rev-vdW-DF2 gives SiF2I2 adsorbed on Si-terminated HfSi(210) (axes b < c < a) (remark: an adsorbate has partly split) a shortest bond from adsorbate Si to surface Hf of 2.71 Å, a shortest bond from adsorbate I to surface Hf of 3.02 Å, a F-Si bond length within the adsorbate of 1.62 Å and a longest Si-I bond length within the adsorbate of 3.05 Å.